Simulation summary

Q: What does CCSD(T) embedded in RPA+ give for Co diffusing interstitially in disilicon dinitride oxide (orthorhombic, neutral, unpaired electrons: 1) (remark: The region's orbitals weren't clearly set apart from the rest in both structures, so the two regions may not be alike; The program warned of embedding_open_shell_cut; this method missed its lab check)?
A: The migration barrier (along [0 0 1]) is 0.68 eV.

Task: estimate the RPA+ on HSE06's orbitals result for Li diffusing interstitially in boron nitride (hexagonal, +1 charge state) (remark: this method missed its lab check).
Answer: migration barrier (within the (0 0 1) plane) 0.45 eV

Q: What does r2SCAN give for B diffusing interstitially in silicon nitride (P6_3/m) (β-phase, +1 charge state)?
A: The migration barrier (along [0 0 1]) is 0.93 eV and the upper bound on the migration barrier (in all three dimensions) is 2.05 eV.

Q: What does RPA+ on HSE06's orbitals give for Ni diffusing interstitially in zinc telluride (zinc-blende, neutral) (remark: this method missed its lab check)?
A: The migration barrier (in all three dimensions) is 0.40 eV.

Task: estimate the r2SCAN on a learned potential's paths result for Fe vacancy diffusion in Fe13Ge3 (Pm-3m) (path: the easiest).
Answer: migration barrier 0.32 eV

Q: What does r2SCAN on a learned potential's paths give for O vacancy diffusion in cubic scandium oxide (ion charge: -2, path: the easiest)?
A: The migration barrier is 0.97 eV.

Q: What does HSE06 give for Fe diffusing interstitially in alumina (θ-phase, +3 charge state, unpaired electrons: 5) (remark: this method missed its lab check)?
A: The migration barrier (along [0 1 0]) is 0.54 eV.

Task: estimate the RPA+ on r2SCAN's orbitals result for Ru diffusing interstitially in boron arsenide (zinc-blende, neutral, unpaired electrons: 2) (remark: this method missed its lab check).
Answer: migration barrier (in all three dimensions) 2.08 eV

Q: What does r2SCAN give for Al diffusing interstitially in lithium tantalate (R3c) (rhombohedral, +3 charge state)?
A: The migration barrier (within the (0 0 1) plane) is 2.49 eV and the upper bound on the migration barrier (in all three dimensions) is 2.66 eV.

Task: estimate the r2SCAN result for V migration by the interstitial mechanism in C (Fd-3m) (diamond-cubic, charge +1).
Answer: migration barrier (in all three dimensions) 3.09 eV

Q: What does RPA+ on HSE06's orbitals give for Mg migration by the vacancy mechanism in ZnS (zinc-blende, on Zn's site, paired with a vacancy of Zn, charge -2) (remark: this method missed its lab check)?
A: The migration barrier (in all three dimensions) is 1.25 eV.

Task: estimate the HSE06 result for Vac_Ga-mediated Si_Ga diffusion in gallium phosphide (F-43m) (zinc-blende, -2 charge state).
Answer: migration barrier (in all three dimensions) 2.65 eV and top of the highest hop in which the guest moves 2.65 eV